C (space group #227), in tension along [100], other stresses relaxed by r2SCAN -> lowest vibrational frequency of a small supercell strained 30% in tension (rigid translations removed, imaginary shown as negative) 8.73 THz
CoSi2 (space group #225), fluorite-type structure, under a constant hydrostatic pressure of 8 GPa, in shear on (001) along [110], other stresses relaxed, stress and strain counted from the hydrostatic state by r2SCAN -> lowest phonon frequency at 10.5% shear strain (small-supercell wavevectors, translational modes excluded, negative if imaginary) -0.30 THz